Calculated properties

## ScInS3 [Cmc21]
r2SCAN + SOC results
magnitude of the valence-band spin splitting: 0.00 meV
conduction-band spin splitting: 0.00 meV

## Sc3As2 [Pnma, No. 62]
DFT-r2SCAN results
Re εr at 633 nm wavelength: 5.7
optical dielectric constant (imaginary part, 633 nm): 6.2

## NaMo2O2(PO4)(P2O7) [P21/c]
r2SCAN+U shifted to the HSE06 gap results
n (λ = 589 nm, E at 7° to a): 1.80
n(589 nm) nearly ⊥ ab: 1.87
real part of the refractive index for E ∥ b at 589 nm: 1.89

## Ti6MoCo5 [Cmmm, No. 65]
DFT-r2SCAN results
μ_0M_s: 0.22 T
spin polarization at the Fermi level: 61 %